First-principles data

We ran transition-state theory on CCSD(T)//PBE0-D3(BJ) on the gas-phase reaction LiEt → LiH + C2H4 (remark: not checked against measurements; the saddle lies below the separated products) and found that its log10 of the high-pressure rate constant in s⁻¹ (200 °C) is 3.8, its log10 of the high-pressure rate constant in s⁻¹ (300 °C) is 5.4 and its log10 of the high-pressure rate constant in s⁻¹ (400 °C) is 6.5.

We ran RPBE ΔSCF on r2SCAN+rVV10 geometries on a C atom (bonded to 2 H, C and Al) of intact adsorbed AlEt3 on adsorbate-free Ir(111) (coverage 0.98 per nm²) (remark: not checked against measurements; partly dissociated, with a bond stretched by over 18%) and found that its core-level C 1s binding-energy shift (relative to C bonded to 2 H, C and Al in gaseous AlEt3, after adding the adsorbate-free surface's work function) is -0.57 eV.

When the band of the antisymmetric Si-H stretch of SiH3 bonded to Ge (2 modes per cell) at the reacting site after the step SiH3Cl(g) → SiH3* + Cl* (at the two atoms of one dimer (bare Ge and bare Ge)) on H/Si(001)-(2×1) (fully covered apart from the reacting sites) (2.4 nm² cell) is calculated with DFT (PBEsol) (remark: the product may have lower forms), the mean length of the stretching bonds is 1.497 Å.

We ran r2SCAN+rVV10 on an O atom (in CH2O; bonded to C, and to 2 Hf of the surface) of reacted HCHO (turned into CH3O2 (with OH from the slab, on Hf)) on amorphous HfO2 bearing 6.7 OH groups per square nanometer (coverage 0.84 per nm²) (remark: one small patch, and a learned potential made the glass; other products may be lower) and found that its bond length O-C is 1.42 Å, its shortest bond length O-Hf (to the surface) is 2.19 Å, its longest bond length O-Hf (to the surface) is 2.22 Å and its height above the adsorbate-free surface's top heavy atom is -1.8 Å.